First-principles data

[HSE06-D3(BJ)//r2SCAN+rVV10] amorphous SiO2 surface bearing 1.4 free OH groups per square nanometer, etch step (*O)SiF3 + HF(g) → *OH + SiF4(g) (HF breaking the last Si-O back bond, with a neighbouring group of the surface as the proton's relay; once the site has reacted with 2 HF), Si center with bond distances of 1.56, 1.57 and 1.58 Å to F and 1.59 Å to O before reaction, 1.59 Å bond cleaved, 1.45 nm² simulation cell (remark: r2SCAN+rVV10 missed its lab check on barriers; a higher saddle may lie on the way; one patch of a glass that a learned potential made; one site of one small amorphous model; the saddle covers only a later part of the step; the saddle covers only part of the step; the surface is metastable, as it has a lower form): reverse activation barrier with respect to the adsorbed final state = 1.84 eV
[RPBE] near-interface Si dangling bond with three O back-bonds at SiO2/Si-strained Si0.75Ge0.25(110), 4.3 Å into the amorphous SiO2 from interface 2, total charge 0, reaction: Si-H → bare Si + H on a nearby anion (remark: one path at one site in one model; the products have a lower arrangement; the same calculation in HSE06 missed its lab check): reverse energy barrier = 0.73 eV, energy change of the reaction (products minus reactants) = 2.74 eV